Computed values

At the HSE06 level, Ta substituting for Ca (site 3 of 3) in SrCa3Cu4 (P3m1) (1 in 12) shows a density of states within about 0.4 eV of the Fermi level of 0.557 states/eV per atom.
At the HSE06 level, a neutral La interstitial in La2AgBi (P4/mmm) (32-atom cell) shows a density of states within about 0.4 eV of the Fermi level of 0.721 states/eV per atom.
At the r²SCAN+SOC level, Ta4Nb2C3 (P31m) shows a density of states within about 0.4 eV of the Fermi level of 0.261 states/eV per atom.
At the PBEsol level, a Ti-for-Ta substitution in tetragonal Ta2Ir2Au intermetallic (No. 127) (8.33% Ti) shows a density of states within about 0.4 eV of the Fermi level of 0.601 states/eV per atom.